DFT results

Within PBEsol, rhombohedral Pb3CdS3Se (#160) is found to have a unit-cell edge length a of 4.120 Å, a c lattice constant of 40.34 Å, a density of 7.637 g/cc and a mean nearest-neighbour distance of 2.882 Å.
orthorhombic Co2N (#58) ((001) in-plane biaxial strain of +1.6%) was studied in PBEsol (remark: without LO-TO splitting), where its highest Γ-point phonon frequency equals 614 cm^-1.
Within rVV10, GaB2P3 (Imm2) is found to have an enthalpy of formation of -0.3 eV atom⁻¹.
tetragonal Cu3Pt2Mo3 (#115) was studied in PET-OMat-S (machine-learned potential), where its B0 equals 205 GPa.
Y2O2Te (I4/mmm) was studied in PBEsol, where its lowest ω_opt(Γ) (< 0 if imaginary) equals 72.32 cm^-1, its κl,avg (300 K) equals 4.861 W m⁻¹ K⁻¹, its phonon thermal conductivity κph in the plane normal to c at room temperature equals 6.224 W m⁻¹ K⁻¹ and its average κL at room temperature (isotopically pure) equals 4.888 W m⁻¹ K⁻¹.
Within HSE06, trigonal ordered Sc0.5Al0.5N (#156) (-2.25% [11-20] uniaxial strain, lateral dimensions fixed) is found to have a calculated E_gap of 4.4 eV.
NbWSSe3 (P3m1) (-1.6% biaxial strain in the (0001) plane) was studied in rVV10, where its mean atomic volume equals 21 A^3/atom.
PbSi3CGe3 (R3m) was studied in PET-OMat-S (machine-learned potential), where its lowest ω_opt(Γ) (< 0 if imaginary) equals 49.49 cm^-1.
trigonal LiCsGeF6 (#149) ((0001) in-plane biaxial strain of +1.5%) was studied in r2SCAN, where its E(ε) − E(0) equals 1.205 meV/atom and its average in-plane stress (tensile positive) equals 0.748 GPa.
Within CHGNet 0.3.0 (machine-learned potential), Lu2AsBi (R-3m) (remark: without LO-TO splitting) is found to have a highest Γ-point phonon frequency of 146 cm^-1.
Within LDA, kesterite-type ZnCu2GeTe4 ((001) in-plane biaxial strain of -1.5%) is found to have a calculated E_gap of 0.0 eV.
Within PBEsol, tetragonal InB4P4Sb (#82) is found to have a transverse acoustic velocity vT in polycrystalline form of 4.628 km/s and a θD from the mean sound velocity of 619.0 K.
tetragonal Cu2TaMg (#123) was studied in MACE-MPA-0 (machine-learned potential), where its enthalpy of formation equals 0.0 eV atom⁻¹.
Within PBEsol, B20 NiSi (P213) is found to have a calculated E_gap of 0.0 eV. Experiment gives NiSi (Pnma) a band gap of 0 eV (metallic, no gap).
Within LDA, orthorhombic NbTaAg2Cs4Se8 (#22) is found to have a calculated E_gap of 1.8 eV.
Within r2SCAN+D3(BJ)-ATM, cubic ZnCuPt2 (#225) is found to have a D(E) averaged from about 0.2 eV below to about 0.2 eV above EF of 0.158 states/eV per atom and a Fermi velocity averaged over the Fermi surface of 10.78 10⁵ m/s.
Mn2PtGe (P4/mmm) was studied in HSE03, where its magnetic moment equals 2.1 μB per atom.
Within r2SCAN+rVV10, rhombohedral ordered GeSe0.5Te0.5 (#160) is found to have a mean atomic volume of 27 A^3/atom.
Within r2SCAN, B6O (R-3m) (at 4 GPa) (remark: without LO-TO splitting) is found to have a highest Γ-point phonon frequency of 1183 cm^-1.
kawazulite (Bi2Te2Se) (+3% [1-100] uniaxial strain, lateral dimensions fixed) was studied in EV93, where its calculated E_gap equals 0.5 eV. In the lab, Bi2Te2Se (R-3m) shows a band gap of 0.3 eV (n-type).
Within r2SCAN, Sc2InGa2N5 (I4mm) is found to have a mean atomic volume of 11 A^3/atom.
Within BEEF-vdW, monoclinic HgSnCd2S2Te2 (#8) (remark: doubtful: the cell and its end members may not have kept one structure) is found to have a mixing energy relative to CdHgSTe and CdSnSTe in the Cm structure of 28.04 meV/atom.
Within r2SCAN, monoclinic Al4GaInPd4 (#12) (-3% strain applied along the [001] axis) is found to have a calculated E_gap of 0.0 eV.
orthorhombic Pt2Rh2VTi3 (#69) was studied in GAM (remark: not the ground state; doubtful), where its D(E) averaged from about 0.4 eV below to about 0.4 eV above EF equals 1.189 states/eV per atom and its mixing energy relative to V2RhPt and Ti2RhPt in the P4/mmm structure equals 16.51 meV/atom.